Simulation summary

- monoclinic InGaNAs (space group Cm): PET-OMAD-S (machine-learned potential) elastic Debye temperature 310.9 K
- orthorhombic TaNb2Mo3 (space group Pmma): PBEsol elastic Debye temperature 358.4 K
- monoclinic W2Ni3IrCo2 (space group Pm): r²SCAN elastic Debye temperature 413.4 K
- AuAlSeS (space group Cm): r²SCAN elastic Debye temperature 246.9 K
- tetragonal SrPb2SnO (space group P4/mmm): SevenNet-l3i5 (machine-learned potential) elastic Debye temperature 148.3 K
- triclinic B5P2AsBi2 (space group P1): r²SCAN elastic Debye temperature 545.3 K
- rhombohedral Ag6BiAsO8 (space group R3): r²SCAN elastic Debye temperature 145.6 K
- orthorhombic FeCoB2 (space group Amm2): PET-OMat-S (machine-learned potential) elastic Debye temperature 746.6 K